DFT results

Task: estimate the LAK result for NbSnO4 (Cmmm) (remark: doubtful: it includes the strain energy of another functional's geometry).
Answer: heat of formation -2.40 eV/atom

Q: What does PET-MAD-S 1.6 (machine-learned potential) give for SrCa2WN4 (Pmn21)?
A: The lowest q = 0 optical phonon frequency ν$_{opt}$ (minus sign if imaginary) is 80.14 cm-1.